Simulation summary

crystal, space group, case, functional, remark, result
Ni3N, P-6m2, on the lattice of Mn3N, DFT (LDA), -, D(E) averaged from about 0.2 eV below to about 0.2 eV above EF 0.879 states/eV per atom; mean Fermi velocity ⟨vF⟩ 2.123 10⁵ m/s; electron spin polarization in an energy window around EF -27.65 %; highest spin moment of any atom 0.397 μ_B
NbSiAs, P4/nmm, -, MS1, -, D(E) averaged from about 0.2 eV below to about 0.2 eV above EF 0.190 states/eV per atom
SbF3, Ama2, at 1 GPa, HSE06+D3, without LO-TO splitting, maximum zone-center phonon frequency (no LO-TO splitting) 587 cm^-1
AlGa3N3P, Cm, -, DFT (r2SCAN), -, E_f -0.57 eV per atom